First-principles data

Within DFT-r2SCAN, triclinic Ni₃Se₄ [P-1, triclinic] is found to have a maximum spin moment within an atomic sphere of 0.89 Bohr magnetons.